[PBE0-D3(BJ) on r2SCAN+rVV10 geometries] non-crystalline MgAl2O4, one Ar atom, at one cell's bottleneck, in a ring of 4 Al, 1 Mg and 5 O atoms, centred 1.12 Å from the nearest atom of the undisturbed glass, closest contact Ar to Al 2.24 Å (remark: not checked against measurements; a learned potential made the glass; bonds of the glass change; a lower path may be missing): overall permeation barrier along the optimal minimum-energy path (MEP) through the glass, referenced to the isolated gas species = 4.11 eV, diffusion activation energy E_D (maximum along the most favourable pathway through the glass, measured from the most stable site) = 3.36 eV
[HSE06 on r2SCAN geometries] ZnTe (F-43m) with Al on 6.25% of the Zn sites (1.1×10²¹ cm⁻³), periodic array of neutral dopants, at the undoped r2SCAN+rVV10 lattice, no spin-orbit coupling (remark: this method missed its lab check): optical band gap widening of the undoped host with the same number of electrons in the rigid-band model = 0.815 eV, rigid-band electron optical effective mass of the undoped host at equal carrier density = 0.276 m_0, bare plasma frequency ω_p of the pristine host under rigid-band n-type doping to the same carrier density = 2.35 eV
[transition-state theory on r2SCAN+rVV10] β-Si3N4(0001) surface with 6.0 OH/nm² and 6.0 NH/nm², reaction O-H* + WF6 → O-WF5* + HF (first ligand exchange), A_cell = 1.50 nm² (remark: this method missed its lab check on barriers; a lower path may exist): lg(r/s⁻¹) per vacant site for reaction from the gas phase at 100 °C and 1 Torr = -5.1, lg(r/s⁻¹) per vacant site for reaction from the gas phase at 200 °C and 1 Torr = -3.9, lg(r/s⁻¹) per vacant site for reaction from the gas phase at 300 °C and 1 Torr = -3.1, lg(r/s⁻¹) per vacant site for reaction from the gas phase at 400 °C and 1 Torr = -2.5
[r2SCAN meta-GGA] SiC (polytype 3C, space group F-43m, dopant V, Si-site dopant occupancy 6.25%, concentration 3.0×10²¹ cm⁻³), ordered doping, neutral -42m-symmetry centers, lattice parameters constrained to undoped r2SCAN values, excluding spin-orbit coupling (remark: not checked against measurements; another form is close in energy, and other methods may prefer it): majority-channel V d-level centroid in the conduction band, E − E_VBM = 2.91 eV, onset of the majority-spin V d-derived states in the conduction band above the VBM = 1.92 eV, majority-spin V d band top in the conduction band, referenced to the valence band maximum = 4.54 eV, majority-spin CB V d level occupation = 0.0 %, V site-projected fraction of the majority-channel V d-like CB states = 61 %
[r2SCAN ΔSCF on r2SCAN+rVV10 geometries] clean NiSi(010) slab (Miller indices referred to the Pnma cell with b shortest), Hf atom (in HfI2; bonded to 2 I, and to 3 Si and 3 Ni of the surface) of reacted HfI4 (split into HfI2 (on Ni and Si), I (on Ni) and I (on Si)), coverage = 0.89/nm2 (remark: its lab check passed, but had no case like this; the thin slab distorts; the surface is metastable, as it has a lower form; its calibration, in a metal, may not carry over; other products may be lower; less sure for a transition metal in a compound): binding energy of the Hf 4f7/2 photoemission line (zero at the Fermi level, calibrated using one measured line) = 14.93 eV
[r2SCAN+rVV10] polar Pca2₁ ZrO2 containing Sc on 12.5% of cation sites together with compensating O-site vacancies on 3.12% of O sites, (001) layer biaxially strained by -2%, one Zr28Sc4O62 quasirandom cell, no configurational averaging (remark: the polar phase is strongly distorted): crystal density = 5.888 g/cm³, effective polar phonon frequency ω_eff = 245 cm^-1
[HSE06 hybrid DFT] V_O near the a-HfO2/a-Al2O3 interface, layer: amorphous Al2O3, distance from interface 1: 5.0 Å, bonded atoms: 3 Al (remark: one site in one model; includes a wider rearrangement of the stack; a lower state of another sort isn't counted; not converged with the cell's size; an unsure charge correction; a lower structure may be missing; this method missed its lab check): E_t − E_v (+2/0), a-HfO2 = 3.54 eV, (+2/0) charge transition level below the CBM of amorphous HfO2 = 2.02 eV, E_t − E_v (+2/0), a-Al2O3 = 3.50 eV, (+2/0) charge transition level below the CBM of amorphous Al2O3 = 1.94 eV
[rev-vdW-DF2] one Al atom on an otherwise adsorbate-free monoclinic ZrO2(-111) slab (remark: the same calculation in r2SCAN+rVV10 missed its lab check on barriers): activation energy for adatom hopping along the easiest direction = 0.814 eV, adatom migration barrier for hopping in the second most favourable direction = 0.954 eV
[rev-vdW-DF2] OH-terminated α-Al2O3(0001) with a bridging OH density of 15.3 nm⁻², ordered monolayer of the aminosilane C10H12F5NSi (O-H* + R-SiMe2(NMe2) → O-SiMe2R* + HNMe2, R = pentafluorophenyl), 2.04 molecules/nm², 2 per cell (remark: this kind of calculation missed its lab check; such tilts were far too large): average cant angle of the tails, measured from the surface normal = 46.5 °
[TASK] interstitial B near the interface of HfO2/SiO2 on Si(001) (model 2), 0.0 Å into the amorphous SiO2 from interface 3, the second interface of SiO2 with HfO2, bonded to 2 O at charge +3, bonded to 2 Hf + 1 O at charge -1 (remark: one site in one model; includes a wider rearrangement of the stack; the defect moves or rebonds away from this site; not converged with the cell's size; its depth differs with its charge; the same calculation in HSE06 missed its lab check): effective correlation energy U_eff at charge state +2 = -1.15 eV, effective correlation energy U_eff at charge state +1 = 4.07 eV, effective correlation energy U_eff at charge state 0 = -1.41 eV
[HSE06+rVV10 on r2SCAN+rVV10 geometries] one vanadium atom on an unsupported 1H-WSe2 monolayer with two neighbouring selenium vacancies on the upper side (remark: not checked against measurements): ΔE‡ for downward passage through the sheet, relative to the landing site on the upper face = 3.10 eV, E_a for penetration of the sheet from below, from the landing site = 1.15 eV
[RPBE//r2SCAN+rVV10] Y2O3 (bixbyite), (111) surface, no adsorbates, reaction YCl3(DME)* + 3 H* (on O) → Y vacancy holding 3 H + YCl3(DME)(g) (DME = 1,2-dimethoxyethane) at a top Y atom (originally bonded to 5 O), 1.94 nm² slab cell (remark: not checked against measurements; a state may be metastable): etch product desorption energy = 3.35 eV
[optB88-vdW//rev-vdW-DF2] CH3CH(CH3)NCHCHNC(CH2)CH3 adsorbed on Al-terminated NiAl(100) (remark: the same calculation in rev-vdW-DF2 missed its lab check): adsorption energy (negative values indicate binding) = -5.17 eV, reaction energy to form it from the gases CH4, NH3 and H2 = 4.31 eV
[PBEsol on HSE06 geometries] monoclinic HfO2, osmium substituting for hafnium, charge +3, spin 1/2, about C1 symmetry, nucleus: O with 1 Os at 1.96 Å and 2 Hf at 2.14 to 2.16 Å, 1.96 Å from the atom with the most spin: a_iso(¹⁷O) = -0.94 MHz, anisotropic ¹⁷O hyperfine coupling constant b (A∥ = a + 2b) = -5.39 MHz, ¹⁷O NQCC = -6.03 MHz, local spin population from Voronoi analysis = 0.030 electrons
[rev-vdW-DF2//r2SCAN+rVV10] Si(111), with one H on each top Si atom, etch step (*Si)GeH2(OH) + H(g) → *Si• + GeH3(OH)(g) (H• breaking the last Ge-Si back bond, from the Ge side), 1.15 nm² cell (remark: not checked against measurements): binding energy of the reactant to the surface (negative if bound) = -0.08 eV, ΔE (separated reactants → separated products) = -0.86 eV, E(adsorbed products) − E(separated reactants) = -1.13 eV, desorption energy E_des of the volatile product = 0.28 eV
[RPBE on rescaled rev-vdW-DF2 geometries] Sc_Si defect 4.2 Å beneath the Si-terminated MnP-type RhSi(011) surface, axis convention b < a < c (remark: the same calculation in rev-vdW-DF2 missed its lab check on pure metals): substitution energy of Sc for Si relative to bulk Sc and bulk Si = 1.06 eV